TaNbVO6 (space group Cm) by HSE06 → net moment 0.33 μB/atom
SrCaGe4O10 (space group P1) by PBEsol → density 5.109 g/cm³, mean distance to the nearest neighbour 1.856 Å, lattice constant c 6.919 Å, mean distance from Sr to its 8 nearest neighbours 2.584 Å
FeSO₄ (100) (space group Pmn2₁), film 8.9 angstroms in thickness by HSE06 (remark: not the ground state; doubtful: the result may have an error that comes from the set-up or the analysis) → largest spin moment on one atom 3.586 μB
In₃HfSc₂ (101) (space group P4/mmm), film 6.1 angstroms in thickness by HSE12s (remark: doubtful: it includes the strain energy of another functional's geometry) → surface energy 1.36 J/m2
RuRhNi2Cu8 (space group I4/mmm) by HSE06 → net moment 0.33 μB/atom
Pb₂SrTe₃ (112̄0) (space group P3̄m1), film 4.6 angstroms in thickness by HSE06 → ionization energy 5.24 eV
IrLa₂Ge₃ (space group Fmmm) by LDA → density of states within about 0.4 eV of the Fermi level 0.502 states/eV per atom
AgSr₂SbO₆ (space group I4/m) by TM → mean electron mass 1.12 m_e
Nb6O (space group C2/m), neutral O vacancy, 28-atom cell by HSE06 → density of states within about 0.4 eV of the Fermi level 0.697 states/eV per atom
SnGe₂SeTe₂ (010) (space group Cm), film 6.3 angstroms in thickness by PBEsol → ionization energy 4.61 eV
Al₅Rh₂ (space group P6₃/mmc) by r2SCAN+D3(BJ)-ATM+SOC → density of states within about 0.4 eV of the Fermi level 0.155 states/eV per atom
SnZnCu₂S₄ (space group I4̄), gallium substitutional on copper (Ga_Cu) (site 1 of 2), 1 out of 10 by LDA → calculated widest gap near the Fermi level 0.384 eV, calculated gap between filled and empty levels 0.000 eV